Calculated properties

Si (Fd-3m) with Ti on 1.56% of the Si sites (7.7×10²⁰ cm⁻³) (periodic array of neutral dopants, at the undoped r2SCAN lattice, no spin-orbit coupling) was studied in r²SCAN (remark: not checked against measurements), where its average energy of the resonant Ti d level in the conduction band (VBM = 0) equals 1.38 eV, its lower edge of the resonant Ti d level in the CB with respect to the VBM equals 0.77 eV, its Ti d-level top in the CB (relative to VBM) equals 2.09 eV, its electron filling of the titanium d level resonant with the conduction band equals 0.0 % and its projection of the conduction-band Ti d level onto the Ti atom equals 52 %.